DFT results

At the LDA level, HfTiNS (#164) (remark: doubtful: it includes the strain energy of another functional's geometry) shows a formation energy of -1.90 eV per atom.
At the SOGGA11 level, Sc3As2S (#71) shows a formation energy of -1.77 eV per atom.
At the MACE-MPA-0 (machine-learned potential) level, TiVRuC (#164) shows a formation energy of -0.53 eV per atom.
According to r2SCAN+D3(BJ)-ATM, LuGaAl2Se6 (#160) (remark: doubtful: it includes the strain energy of another functional's geometry) has a formation energy of -1.15 eV per atom.
At the HSE level, MgGa2S2Te2 (#5) shows a formation energy of -0.80 eV per atom.
At the r²SCAN level, NbNiGe (#129) shows a formation energy of -0.48 eV per atom.
At the GGA-PBEsol level, vacancy-ordered double perovskite cesium zirconium bromide shows a formation energy of -1.83 eV per atom. As measured, it has a formation enthalpy of -1665 kJ/mol (298 K).
At the PET-MAD-S 1.6 (machine-learned potential) level, ordered In0.5Al0.5P0.5Sb0.5 (#160) shows a formation energy of -0.27 eV per atom.
At the rVV10 level, In2SnGeTe6 (P31m) shows a formation energy of -0.15 eV per atom.
According to vdW-DF3-opt2, ordered Zn0.5Hg0.5S (#31) has a formation energy of -0.47 eV per atom.
At the PET-MAD-S 1.6+D3(BJ) (machine-learned potential) level, SrPdF6 (#166) shows a formation energy of -2.60 eV per atom.
According to HSE06+D3(BJ), ordered ZrS1.25Se0.75 (#6) has a formation energy of -1.74 eV per atom.